First-principles data

## cubic FrCdCl3 (Pm-3m, No. 221), substitutional zinc on the cadmium site, substituted fraction x = 1/8
DFT-PBEsol results
substitution energy: 0.24 eV

## rocksalt SrO, substitutional indium on the strontium site, substituted fraction x = 1/16
vdW-DF2 results
substitution energy: 4.26 eV

## Zr5Si3N (P63/mcm), Ge substituting for Si, 1 in 12
DFT (LDA) results
remark: doubtful: it includes the strain energy of another functional's geometry
substitution energy: 0.02 eV

## epsilon-Fe, substitutional niobium atom, substituted fraction x = 1/36
SevenNet-l3i5 (machine-learned potential) results
remark: doubtful: it relaxed to a cell whose proportions differ from the given one's by over 8%
substitution energy: -0.15 eV

## orthorhombic Ti2Ru3RhAl2 (Pmm2, No. 25), substitutional tungsten on the ruthenium site (next to 2 Al, 2 Rh, 4 Ru and 6 Ti), substituted fraction x = 1/12
DFT-r2SCAN results
substitution energy: 2.62 eV

## triclinic ordered GaP0.625As0.375 (P1, No. 1), substitutional antimony on the arsenic site (site 3 of 3), substituted fraction x = 1/6
PET-OMat-S (machine-learned potential) results
substitution energy: 0.70 eV

## monoclinic K2SrZn2S4 (C2/m, No. 12), substitutional antimony on the sulfur site (3-fold site), substituted fraction x = 1/24
r²SCAN+D3(BJ) results
remark: doubtful: it includes the strain energy of another functional's geometry
substitution energy: 3.03 eV

## trigonal Pb2SnSTe2 (P-3m1, No. 164), substitutional phosphorus on the sulfur site, substituted fraction x = 1/4
AM05 results
remark: doubtful: it includes the strain energy of another functional's geometry
substitution energy: 1.29 eV